DFT results

α-cristobalite SiO2(101) slab with single (Q3) silanols at a coverage of 4.9 nm⁻², C atom (in C4H9AlO; bonded to H, O and 2 C) of the adsorbed product of the step O-AlMe(OiPr)* + H → O-Al(OiPr)(CH2)* + H2 (earlier: AlMe2(OiPr) monomer binds at O-H and loses Me as CH4), coverage 0.61 per nm² by HSE06 ΔSCF on r2SCAN+rVV10 geometries (remark: not checked against measurements; the product may have lower forms) => core-level C 1s binding-energy shift (relative to C bonded to H, O and 2 C in gaseous AlMe2(OiPr)) -0.13 eV